Calculated properties

At the r2SCAN with HSE06 band edges level, Sr<sub>i</sub> in cubic Ba<sub>2</sub>SrSeO<sub>6</sub> in Fm-3m, No. 225 (under the most favorable growth conditions for the defect) (remark: further charges may be stable) shows a formation energy with Fermi level in mid gap of 7.45 eV. According to r2SCAN with HSE06 band edges, La<sub>Sr</sub> in rhombohedral Sr<sub>6</sub>ScAl(BO<sub>3</sub>)<sub>6</sub> in R-3, No. 148 (remark: further charges may be stable) has a transition level above valence band (+1/0) of 5.71 eV, a transition level below conduction band (+1/0) of 1.18 eV, a transition level above valence band (0/-1) of 5.84 eV, a transition level below conduction band (0/-1) of 1.05 eV, a transition level above valence band (-1/-3) of 6.45 eV and a transition level below conduction band (-1/-3) of 0.44 eV. According to r2SCAN with HSE06 band edges, Sr<sub>Ge</sub> in zinc blende GeSi (under the most favorable growth conditions for the defect) (remark: further charges may be stable) has a formation energy with Fermi level at valence band top (charge 0) of 4.59 eV, a formation energy with Fermi level at valence band top (charge -1) of 5.24 eV and a formation energy with Fermi level at valence band top (charge -2) of 6.29 eV. At the r²SCAN level, triclinic DyCuW<sub>2</sub>O<sub>8</sub> in P-1, No. 2 shows a nearest neighbours (W–O) of 1.77 Å, a nearest neighbours (Cu–O) of 1.83 Å and a nearest neighbours (Dy–O) of 2.27 Å. At the r²SCAN level, a (10-10)-oriented surface of hexagonal ZrRhGa in P-62m, No. 189 (terminated by half a plane of Ga, with ZrRhGa beneath) shows a work function of 4.28 eV. According to r²SCAN, a (10-10)-oriented surface of trigonal HfRu<sub>3</sub>Ga<sub>2</sub> in P-3m1, No. 164 (RuGa-terminated, with HfRu beneath) has a work function of 4.40 eV. At the r²SCAN level, a (0 1 1)-oriented surface of orthorhombic CdAsP in I2<sub>1</sub>2<sub>1</sub>2<sub>1</sub>, No. 24 (terminated by half a plane of Cd, with As beneath) shows an outer atoms move out from slab middle (Cd) of -0.58 Å. At the r²SCAN level, a (0 1 1)-oriented surface of orthorhombic Ti<sub>3</sub>Ta<sub>3</sub>Si<sub>4</sub> in Amm2, No. 38 (Ta-terminated, with Si and Ta beneath and, on the other side, Si-terminated, with Ti, Ti, Si, Ta, Si and Ti beneath) shows a mean surface energy of 2.72 J/m² and a mean tensile surface stress averaged over directions of 2.2 N/m.